PBEsol ΔSCF on r²SCAN+rVV10 geometries predicts that an O atom (bonded to H and O, and to Si of the surface; donating an H bond to O) of intact adsorbed H2O2 on dried amorphous SiO₂ substrate with exposed, strained silicon sites and 1.4 × 10¹⁴ free OH groups per cm² (coverage 0.69 per nm²) (remark: its lab check passed, but had no case like this; one small patch, and a learned potential made the glass; the surface is metastable, as it has a lower form; less sure, as electrons probably drifted into a level that the hole pulls down) has an O 1s core ionization energy (relative to the vacuum level of the surface with no adsorbate, calibrated using one experimental peak) of 541.62 eV and an O 1s binding energy shift relative to the substrate peak of 3.45 eV.
r²SCAN ΔSCF on r²SCAN+rVV10 geometries gives an O atom (bonded to 2 H, and to Hf of the surface; donating an H bond to O) of intact adsorbed H2O on bare monoclinic HfO2(-111) (coverage 0.76 per nm²) (remark: its lab check passed, but had no case like this; at best metastable, as a reacted form is lower) an O 1s core ionization energy (relative to the vacuum level of the surface with no adsorbate, calibrated using one experimental peak) of 538.21 eV, an O 1s binding energy shift relative to the substrate peak of 2.73 eV, an initial-state component of the O 1s binding energy shift with respect to the substrate line of 1.07 eV and a final-state component of the O 1s CLS (referenced to the substrate line) of 1.66 eV.
PBEsol ΔSCF on r²SCAN+rVV10 geometries predicts that a surface O atom (bonded to H and 2 Al, and to Hf of the adsorbate; donating 2 H bonds to O; level with the adsorbate-free surface's top heavy atom; O-Al 1.91 to 2.02 Å, O-adsorbate Hf 2.18 Å) beside the adsorbed product of the step O-H* + HfI4 → O-HfI3* + HI on (0001)-oriented α-Al₂O₃ with its surface hydroxylated to 15.3 bridging OH per nm² (coverage 0.73 per nm²) (remark: its lab check passed, but had no case like this; the product may have lower forms) has an O 1s core ionization energy (relative to the vacuum level of the surface with no adsorbate, calibrated using one experimental peak) of 536.23 eV and an O 1s binding energy shift relative to the substrate peak of 1.89 eV.